First-principles data

MnTiN2 (space group I-42d) was studied in Meep, on r²SCAN with the gap of HSE06, where its wire-grid polarizer extinction ratio at 248 nm equals 24.1 dB and its wire-grid transmission for the passed polarisation at 248 nm equals 45 %.
Within Meep, on r²SCAN, LiSc3Se4 (space group R-3m) is found to have a wire-grid polarizer extinction ratio at 248 nm of 40.4 dB and a wire-grid transmission for the passed polarisation at 248 nm of 43 %.
Within Meep, on r²SCAN, Pt6CaO8 (space group Pm-3, #200) (gap: HSE06, wavelength: 248, period: 100, width: 30, height: 150) is found to have a wire-grid polarizer extinction ratio at 248 nm of 22.5 dB and a wire-grid transmission for the passed polarisation at 248 nm of 45 %.
TaSnS2 (space group P63/mmc, #194) was studied in Meep, on r²SCAN, where its wire-grid polarizer extinction ratio at 248 nm equals 51.6 dB and its wire-grid transmission for the passed polarisation at 248 nm equals 42 %.
Ti2NbO6 (space group C2/m) was studied in Meep, on r²SCAN+U, where its wire-grid polarizer extinction ratio at 248 nm equals 30.1 dB and its wire-grid transmission for the passed polarisation at 248 nm equals 45 %.
Within Meep, on r²SCAN+rVV10, InBi (space group P4/nmm) is found to have a wire-grid polarizer extinction ratio at 248 nm of 22.2 dB and a wire-grid transmission for the passed polarisation at 248 nm of 57 %.
Within Meep, on r²SCAN with the gap of HSE06, h-barium titanate is found to have a wire-grid polarizer extinction ratio at 248 nm of 18.7 dB and a wire-grid transmission for the passed polarisation at 248 nm of 54 %.
SnCa3Te4 (space group Pm-3m, #221) was studied in Meep, on r²SCAN+rVV10 with the gap of HSE06, where its wire-grid polarizer extinction ratio at 248 nm equals 36.4 dB and its wire-grid transmission for the passed polarisation at 248 nm equals 43 %.
Within Meep, on r²SCAN with the gap of HSE06, Cd2AgTe2I (space group Cmc21, #36) is found to have a wire-grid polarizer extinction ratio at 248 nm of 31.4 dB and a wire-grid transmission for the passed polarisation at 248 nm of 45 %.
Within Meep, on r²SCAN with the gap of HSE06, AlVO4 (space group P-1) (gap: HSE06, wavelength: 248, period: 100, width: 30, height: 150) is found to have a wire-grid polarizer extinction ratio at 248 nm of 30.2 dB and a wire-grid transmission for the passed polarisation at 248 nm of 45 %.